DFT results

## Co4Mn [#87]
PBEsol results
remark: doubtful
net moment: 0.54 μB/atom

## HgTl2GeTe4(1 0 0) slab [#121], 12.5 Å film
N12 results
electron affinity: 4.25 eV

## AlBaBO3F2 [#190], As on the O site, 1 in 18
MACE-MPA-0+D3(BJ) (machine-learned potential) results
substitution energy: 8.23 eV

## NiMgO3(0001) slab [#148], 4.5 Å film
r2SCAN results
surface energy: 1.18 J/m2

## InRu4Hf5 [#123]
r2SCAN results
energy of formation: -0.70 eV/atom

## SnAg2Ba2(0 1 0) slab [#15], 9.4 Å film
BLYP+D3 results
work function: 1.41 eV

## Pt2ZrS2Se4 [#8], two-dimensional (2D) nanosheet, 2 layers
sX-LDA results
calculated band gap: 0.97 eV

## silver indium selenide (AgInSe2) [#166], Bi on the Se site, 1 in 26
PET-OMAD-S (machine-learned potential) results
substitution energy: 1.35 eV

## Ni3Co3Fe4 [#6], neutral Fe vacancy (next to 2 Co, 6 Fe and 4 Ni), 40-atom cell
PBEsol results
remark: doubtful
density of states within about 0.4 eV of the Fermi level: 1.174 states/eV per atom
spin polarisation near the Fermi level: -9.59 %
net spin moment of the cell: 39.34 μB
largest spin moment on one atom: 2.275 μB

## ZrRuSb [F-43m], (110) surface, 15.5 Å film
LDA results
density of states within about 0.2 eV of the Fermi level: 1.124 states/eV per atom

## CaO3 [Aea2], (100) surface, 11.3 Å film
BEEF-vdW results
electron affinity: 2.44 eV

## H4MnAs3NS6 [#146], O on the N site, 1 in 4
r2SCAN results
net spin moment of the cell: 19 μB
largest spin moment on one atom: 4.407 μB

## NiFe2P [#1], Mo on the Fe site (next to 7 Fe, 3 Ni and 4 P), 1 in 16
r2SCAN results
substitution energy: 0.17 eV

## ZrTi3Te8, neutral Zr-on-Ti antisite in a sheet, 36-atom cell, from the pure elements
PET-OMat-S (machine-learned potential) results
defect formation energy: -0.51 eV

## Sn4Ge4SeTe7 [#1], neutral Sn-on-Te antisite (site 6 of 7), 32-atom cell
r2SCAN results
calculated widest gap near the Fermi level: 0.201 eV
calculated gap between filled and empty levels: 0.000 eV

## Ga3InZn4Ca2 [#21]
r²SCAN+SOC results
density of states within about 0.4 eV of the Fermi level: 0.314 states/eV per atom

## Zr6InAl [Pm-3], Mo substituting for Zr, 1 in 24
HSE06 results
density of states within about 0.4 eV of the Fermi level: 0.866 states/eV per atom

## Y3C [R-3m], (11-20) surface, 5.3 Å film
optB88-vdW results
remark: doubtful: it includes the strain energy of another functional's geometry
surface energy: 1.29 J/m2

## germanium telluride (GeTe), two-dimensional (2D) nanosheet
r2SCAN results
remark: doubtful
ionization energy: 5.60 eV

## In4Al7GeAs10Sb2 [P3m1], middle pair
PBEsol results
remark: doubtful: the reference from which the result counts may be unsound
interaction energy of the pair (negative for attraction): -0.058 eV

## melilite-type CuBa2Ge2O7, P on the O site (next to 2 Ge), 1 in 28
PBEsol results
net spin moment of the cell: 3 μB
largest spin moment on one atom: 0.568 μB

## gallium tantalate (GaTaO4) [#109], neutral O vacancy (next to 2 Ga and 1 Ta), 48-atom cell, from the pure elements
HSE06 results
defect formation energy: 5.23 eV

## BPSe4(1 0 0) slab [#82], 11.2 Å film
optB86b-vdW results
ionization energy: 5.39 eV

## RhThSb [#216]
B3PW91 results
calculated widest gap near the Fermi level: 1.610 eV
calculated gap between filled and empty levels: 1.610 eV